PBE+D3(BJ) run on ordered Zr0.5Ti0.5Te2 [Cmc21] finished: volume = 26.1 Å³/atom
PBEsol run on AgCuNiSn [F-43m] finished: volume = 15.0 Å³/atom